DFT results

compound	space group	system	theory	interatomic distance d_Mg–C from the defect Mg, averaged over 3 adjacent C atoms [Å]
4H-SiC	P63mc	Mg on Si's site next to Si on C's site, 4H polytype, charge -1, C3v symmetry	RPBE at r2SCAN's lattice	2.035